Simulation summary

MoLi3F6 (P2_1/c); r2SCAN+U; formation energy from the elements -3.01 eV/atom
Fe3Al (Fm-3m); DFT (PBEsol); electrical resistivity due to phonon scattering at room temperature along the least resistive direction 15.96 uOhm cm; mean spin polarisation of the phonon-limited current 51 %; magnitude of the mean phonon-limited current spin polarization 51 %; highest spin polarisation of the phonon-limited conductivity along any direction 51 %
Au2ScLiSb2 (P-4m2); r2SCAN+rVV10; mean atomic volume 21.8 Å3/atom
Ti2MgNH (R3m); DFT (r2SCAN); magnetization M 0.00 μ_B/atom